Calculated properties

We ran BLYP on scheelite LiYF4 and found that its P-wave velocity is 5.63 km s⁻¹, its S-wave velocity V_S is 2.96 km s⁻¹ and its Debye temp. is 421 K. We ran SCAN on AlB2-type MnB2 and found that its P-wave velocity is 8.95 km s⁻¹, its S-wave velocity V_S is 5.60 km s⁻¹ and its Debye temp. is 913 K. In the lab, it shows a Debye temperature of 632 K (calorimetric, low-temperature specific heat).